When TiZnSn in Amm2 is calculated with r²SCAN, the mean Bader charge (Ti) is 1.09 e, the mean Bader charge (Zn) is -0.36 e and the mean Bader charge (Sn) is -0.73 e. We ran r²SCAN on pyrochlore Hg2Cu2SF6 and found that its density is 7.23 g/cm³. We ran r2SCAN+rVV10 on the gadolinium iridium iodide GdIrI6 in C2 and found that its electron mass within layers is 2.8 m_e, its electron density of states mass is 3.7 m_e, its effective density of conduction states at 300 K is 1.8e+20 per cm³, its distance to the next conduction band of its spin is 0.07 eV, its distance to the conduction bottom of the other spin is 0.04 eV and its hole mass is 1.7 m_e. When Nb4BaO5F in P4/mmm is calculated with r²SCAN, the daylight through a 10 nm film is 43 %, the width of hyperbolic range is 0.34 eV and the mean interband ε2 from 800 to 2500 nm is 12. When the Zr-Ti-Nb compound Zr2Ti3Nb2 in C2/m is calculated with r²SCAN, the mean Bader basin volume (Zr) is 18.9 Å³, the mean Bader basin volume (Ti) is 14.7 Å³ and the mean Bader basin volume (Nb) is 26.2 Å³. We ran r²SCAN on half-Heusler NiYSb and found that its mean Bader basin volume (Y) is 15.4 Å³, its mean Bader basin volume (Ni) is 17.1 Å³ and its mean Bader basin volume (Sb) is 30.9 Å³. When the barium scandium fluoride BaSc2F8 in C2/m is calculated with r²SCAN, the hole mass (along b) is 12 m_e, the hole mass (at 11° from a) is 17 m_e and the hole mass (at 11° from the normal to the ab plane) is 28 m_e. We ran r2SCAN+rVV10 shifted to the HSE06 gap on C6H8N4 in Pna21 and found that its refractive index at long wavelengths is 2.11, its electronic permittivity is 4.47, its refractive index at 589 nm is 2.50, its birefringence at long wavelengths is 1.047, its birefringence at 589 nm is 1.628 and its onset of direct absorption at 1 per μm is 2.19 eV.